Calculated properties

Within r2SCAN+rVV10, C4H7NO2S (P2_12_12_1) is found to have a shear modulus of elasticity of 9.5 GPa, a Young's modulus E of 24.6 GPa, a Poisson's ratio of 0.29, a ρ_calc of 1.67 g/cc, a bulk modulus B of 19.2 GPa and a universal anisotropy index A^U of 0.39.
ScFe3B2 (P6/mmm) was studied in r2SCAN meta-GGA, where its closest Fe–B contact distance equals 2.11 Å and its closest Sc–B contact distance equals 2.79 Å.
Within r2SCAN + spin-orbit coupling, C6H10BF4N3O2 (P21) is found to have a spin splitting of the valence band of 0.00 meV and a magnitude of the conduction-band spin splitting of 0.00 meV.
Mg3Ag2Ga (P4/mmm) was studied in r2SCAN meta-GGA, where its bare intraband plasma frequency ħω_p equals 7.80 eV, its smallest eigenvalue of the unscreened plasma frequency tensor equals 7.38 eV, its lowest bulk plasmon energy equals 10.15 eV, its plasmonic quality factor −ε_1/ε_2 at 633 nm equals 1.7, its solar absorptance α_s (opaque) equals 17 % and its daylight transmittance of a 10 nm film equals 21 %.
Within r2SCAN shifted to the HSE06 gap, LiGe2N3 (Cmc2_1) is found to have a direct absorption onset at α = 1 μm⁻¹ of 4.42 eV, a calculated absorption threshold measured from the band-gap energy of 0.04 eV, a direct absorption onset at α = 10 μm⁻¹ of 5.21 eV, a direct absorption coefficient at 589 nm of 0.00 per μm and a theoretical maximum power conversion efficiency of a 0.5 μm thick solar cell from direct absorption of 0.0 %.
Fe5Si (Cmmm) was studied in r2SCAN meta-GGA, where its mean Bader effective charge Q_B of Fe equals 0.05 e and its mean Bader effective charge Q_B of Si equals -0.25 e.
Ac2HfP2N6 (R-3m) was studied in r2SCAN shifted to the HSE06 gap, where its RI (long-wavelength limit) equals 2.49, its high-frequency relative permittivity equals 6.18, its n(589 nm) equals 2.59, its long-wavelength birefringence equals 0.084, its birefringence value (Δn) at λ = 589 nm equals 0.086 and its V_d equals 20.
V2CoIrGe2 (Pm) was studied in r2SCAN meta-GGA, where its conduction-band effective mass at 3° from the c axis equals 0.51 m_0 and its electron effective mass perpendicular to that direction equals 0.49 m_0.
Within r2SCAN meta-GGA, YZrIr (P-62m) is found to have an ε′(633 nm) of 1.4 and an imaginary part of the dielectric constant at a wavelength of 633 nm of 16.
Within r2SCAN+rVV10, BeAsBr (Cmcm) is found to have a number of electrons in occupied 4s states per As atom of 1.4, a centre of gravity of the occupied As 4s states with respect to the top of the valence band of -11.39 eV, a number of electrons in occupied 4p states per As atom of 3.4, a centre of gravity of the occupied As 4p states with respect to the top of the valence band of -3.60 eV, a number of electrons in occupied 4p states per Br atom of 5.2 and a centre of gravity of the occupied Br 4p states with respect to the top of the valence band of -3.99 eV.
MgNiB4 (Cmmm) was studied in r2SCAN meta-GGA, where its mean Bader effective charge Q_B of Mg equals 1.72 e, its mean Bader effective charge Q_B of Ni equals 0.25 e and its mean Bader effective charge Q_B of B equals -0.49 e.
Within r2SCAN meta-GGA, CrRh2Au (P4/mmm) is found to have a CIELAB lightness L* of 88, a CIE 1976 a* coordinate of -1, a colour coordinate b* of 7 and a CIELAB chroma C* of 7.
Ba6Ca6Mg(CO3)13 (R3) was studied in r2SCAN shifted to the HSE06 gap, where its real part of the refractive index at 589 nm with the electric field perpendicular to c equals 1.72 and its n (E ∥ c, λ = 589 nm) equals 1.57. Experimentally, Ba6Ca6Mg(CO3)13 (benstonite, R-3) has a refractive index of 1.69 (at 589 nm, in the basal plane) and a refractive index of 1.527 (at 589 nm, along c).
Within r2SCAN meta-GGA, Ti6O2N (Pnnm) is found to have a mean Bader effective charge Q_B of Ti of 0.80 e, a mean Bader effective charge Q_B of O of -1.47 e and a mean Bader effective charge Q_B of N of -1.89 e.
Within r2SCAN+U, K2CrO3 (C2/c) is found to have an enthalpy of formation of -2.0 eV atom⁻¹.
K2NiF4-type K2MgF4 was studied in r2SCAN + spin-orbit coupling, where its spin splitting of the valence band equals 0.00 meV, its spin-splitting coefficient α_VB equals 0.00 eV Å, its magnitude of the conduction-band spin splitting equals 0.00 meV and its SOC-induced spin-splitting parameter α (conduction band) equals 0.00 eV Å.
Within r2SCAN+rVV10, Ca2Zn3Bi4 (Cmce) is found to have an abs. cross section per particle volume (small sphere in water, 400–700 nm) of 10 μm²/μm³ and an abs. cross section per particle volume (small sphere in water, 700–1350 nm) of 3.3 μm²/μm³.
Within r2SCAN meta-GGA, BaGa2O3S (Imm2) is found to have an electron effective mass m_n* (density of states) of 0.36 m_0, an effective density of states for electrons at T = 300 K of 5.5e+18 per cm³, a ΔE to next CB of 1.73 eV, an effective hole mass of 5.9 m_0, a density-of-states mass m_d* for holes of 12 m_0 and an effective density of states in the valence band at 300 K of 1e+21 per cm³.
Within r2SCAN+rVV10, NaTlThCl6 (P-31c) is found to have a calculated smallest direct gap of 4.28 eV and a calculated E_g^SOC of 4.14 eV.
Tl2CaNpS4 (P2/m) was studied in r2SCAN+rVV10, where its closest Np–S contact distance equals 2.66 Å, its closest Ca–S contact distance equals 2.82 Å and its closest Tl–S contact distance equals 3.15 Å.
Within r2SCAN meta-GGA, TlPuO3(SeO3) (P1) is found to have an electron effective mass m_e* (4° off the b-axis) of 8.6 m_0.
SrSeBr (Cmce) was studied in r2SCAN+rVV10, where its number of electrons in occupied 4p states per Se atom equals 4.8, its occupied Se 4p band center relative to the Fermi level equals -1.94 eV, its number of electrons in occupied 4p states per Br atom equals 5.7 and its occupied Br 4p band center relative to the Fermi level equals -2.94 eV.
Hf2Cr3Ir (P63/mmc) was studied in r2SCAN meta-GGA, where its average atomic basin volume of hafnium from Bader analysis equals 14.5 Å^3, its average atomic basin volume of chromium from Bader analysis equals 13.9 Å^3 and its average atomic basin volume of iridium from Bader analysis equals 24.0 Å^3.
YMgScSe4 (Imma) was studied in r2SCAN+rVV10, where its average atomic basin volume of yttrium from Bader analysis equals 14.8 Å^3, its average atomic basin volume of magnesium from Bader analysis equals 7.1 Å^3, its average atomic basin volume of scandium from Bader analysis equals 10.9 Å^3 and its average atomic basin volume of selenium from Bader analysis equals 37.6 Å^3.